At the DFT-HSE06 level, NaLa2TaO6 (P21/c) shows a computed band gap of 5.75 eV.